At the RPBE level, the (0 0 1) face of Ti2N [#141] (4.4 Å film) (remark: doubtful: it includes the strain energy of another functional's geometry) shows a surface energy of 1.42 J m-2.